Calculations on AgPdInO4 (space group Imma) with r2SCAN yield a NN Pd–O separation of 2.03 Å, a NN In–O separation of 2.17 Å and a NN Ag–O separation of 2.25 Å.
Calculations on MoO3Sr (space group No. 72) with r²SCAN+U yield a NN Mo–O separation of 1.98 Å and a NN Sr–O separation of 2.60 Å.
With r2SCAN, we obtain for HoIrIn (space group P-62m) a NN Ir–In separation of 2.74 Å and a NN Ho–Ir separation of 2.99 Å.
With r²SCAN+U, we obtain for AgCr4Cu3O12 (space group No. 204) a NN Cu–O separation of 1.85 Å, a NN Cr–O separation of 1.94 Å and a NN Ag–O separation of 2.61 Å.
Calculations on AuPuSe3Tl (space group No. 63) with r²SCAN+rVV10 yield a NN Au–Se separation of 2.53 Å, a NN Pu–Se separation of 2.84 Å and a NN Tl–Se separation of 3.32 Å.
With r2SCAN, we obtain for CuIrRh4 (space group No. 12) a Rh–Rh nearest-neighbor distance of 2.63 Å, a NN Rh–Cu separation of 2.66 Å and a NN Rh–Ir separation of 2.67 Å.
With r2SCAN, we obtain for Nb3TaTi2 (space group No. 2) a Nb–Nb nearest-neighbor distance of 2.76 Å, a NN Ti–Nb separation of 2.81 Å and a NN Ta–Nb separation of 2.82 Å.
Calculations on C14H18O7 (space group No. 4) with r²SCAN+rVV10 yield a NN H–O separation of 0.98 Å, a NN C–H separation of 1.08 Å, a NN C–O separation of 1.21 Å and a C–C nearest-neighbor distance of 1.39 Å.
With r2SCAN, we obtain for CaSrZn (space group No. 107) a NN Ca–Zn separation of 3.17 Å and a NN Sr–Zn separation of 3.36 Å.
With r2SCAN, we obtain for MnNi5P (space group No. 123) a NN Ni–P separation of 2.21 Å and a NN Mn–Ni separation of 2.52 Å.
With r2SCAN, we obtain for CoGa4Ni2Y (space group No. 166) a NN Co–Ga separation of 2.45 Å, a NN Ni–Ga separation of 2.46 Å and a NN Y–Ga separation of 2.96 Å.
With r²SCAN+U+rVV10, we obtain for Rb3HgMn2Cl9 (space group P-3m1) a NN Mn–Cl separation of 2.51 Å, a NN Hg–Cl separation of 2.63 Å and a NN Rb–Cl separation of 3.59 Å.
Calculations on RhP2 (space group Pnnm) with r2SCAN yield a P–P nearest-neighbor distance of 2.21 Å and a NN Rh–P separation of 2.35 Å.
Calculations on La3RuGe (space group Pm) with r2SCAN yield a NN La–Ru separation of 2.35 Å and a NN La–Ge separation of 3.03 Å.
With r2SCAN, we obtain for Pt2Rh3V3 (space group No. 71) a NN V–Rh separation of 2.63 Å and a NN V–Pt separation of 2.65 Å.
With r²SCAN+rVV10, we obtain for Cs2PaPu2Se6 (space group No. 12) a NN Pa–Se separation of 2.87 Å, a NN Pu–Se separation of 2.93 Å and a NN Cs–Se separation of 3.61 Å.
With r2SCAN, we obtain for FeGe2Mn3 (space group No. 72) a NN Mn–Ge separation of 2.50 Å and a NN Fe–Ge separation of 2.51 Å.
Calculations on Ru4Ta5W (space group No. 123) with r2SCAN yield a NN Ta–Ru separation of 2.72 Å and a NN Ta–W separation of 2.75 Å.
Calculations on NdCu9Sn4 (space group I4/mcm) with r2SCAN yield a Cu–Cu nearest-neighbor distance of 2.51 Å, a NN Cu–Sn separation of 2.57 Å and a NN Nd–Sn separation of 3.48 Å.
With r²SCAN+rVV10, we obtain for Br2Cl2HgK2 (space group No. 55) a NN Hg–Cl separation of 2.57 Å, a NN Hg–Br separation of 2.92 Å and a NN K–Cl separation of 3.11 Å.
With r2SCAN, we obtain for AgSeO4 (space group P-1) a NN Se–O separation of 1.65 Å and a NN Ag–O separation of 2.12 Å.
With r²SCAN+U, we obtain for Cu2F9PdTl3 (space group No. 5) a NN Cu–F separation of 1.89 Å, a NN Pd–F separation of 2.13 Å and a NN Tl–F separation of 2.81 Å.
With r2SCAN, we obtain for Pt9CuSn2 (space group P4/mmm) a NN Pt–Cu separation of 2.73 Å, a Pt–Pt nearest-neighbor distance of 2.73 Å and a NN Pt–Sn separation of 2.81 Å.
Calculations on Ba4LaSe5 (space group No. 139) with r²SCAN+rVV10 yield a NN La–Se separation of 3.06 Å and a NN Ba–Se separation of 3.20 Å.